Simulation summary

crystal & functional & result \\
\hline
O-doped Ru (10$\bar{1}$2) GB (substitutional, tight site) & DFT (r2SCAN) & energy of segregation per defect -1.96 eV; grain boundary energy -0.82 J/m2; excess volume per unit area 0.545 Å \\
a Σ13(510) grain boundary in Mo with S for its roomy atom & PET-MAD (a learned potential) & energy of segregation per defect -0.58 eV; grain boundary energy 1.31 J/m2; excess volume per unit area 0.980 Å \\
(10$\bar{1}$1) ruthenium grain boundary with one C atom in interstitial void 3 and one substituted on the loosely packed Ru site per 2-fold supercell & r2SCAN (our DFT code, on a learned potential's structure, mesh ang: 32) & energy of segregation per defect 0.15 eV; grain boundary energy 0.78 J/m2 \\
Σ5(310) copper grain boundary with sulfur occupying interstitial position 1 & DFT (r2SCAN) & energy of segregation per defect -0.73 eV; grain boundary energy 0.39 J/m2; excess volume per unit area 0.894 Å; specific resistance 0.917 fΩ m² \\
Ru (10$\bar{1}$5) grain boundary with S at interstitial site 2 & r2SCAN (VASP, on a learned potential's structure, cutoff ev: 450, mesh ang: 32, semicore: True) & energy of segregation per defect -2.01 eV \\
a Σ7(123) grain boundary in Mo with its tight atom taken out, in a 2-fold cell & r2SCAN (our DFT code, on a learned potential's structure, grain ang: 14, mesh ang: 32, relaxed ang: 10) & energy of segregation per defect -1.69 eV; grain boundary energy 2.672 J/m2 \\
Σ11(113) CSL boundary in Cu with C occupying interstice 1 in a 3-fold enlarged cell & r2SCAN (VASP, on a learned potential's structure, cutoff ev: 450, mesh ang: 48) & energy of segregation per defect -0.79 eV \\
Σ5(310) boundary in molybdenum with S occupying interstice 1 and O occupying interstice 2 & LDA (VASP, on a learned potential's structure) & energy of segregation per defect -2.14 eV \\
a Σ11(113) grain boundary in Rh with O in hole 1 & r2SCAN (VASP, on a learned potential's structure, coarse mesh) & energy of segregation per defect -1.07 eV; grain boundary energy -0.94 J/m2 \\
a Σ11(332) grain boundary in W with F for its roomy atom and H for its tight atom & r2SCAN (our DFT code, on a learned potential's structure, mesh ang: 32) & energy of segregation per defect -1.17 eV \\
Σ11(113) GB in copper with a monovacancy at the compressed site in a 2-fold simulation cell & HSE06 (our DFT code, on a learned potential's structure, mesh ang: 24) & energy of segregation per defect -0.0845 eV; grain boundary energy 1.092 J/m2 \\
a Σ3(111) grain boundary in W, second form, with its tight atom taken out & r2SCAN (our DFT code, on a learned potential's structure, mesh ang: 32, spin orbit: True) & energy of segregation per defect -4.35 eV \\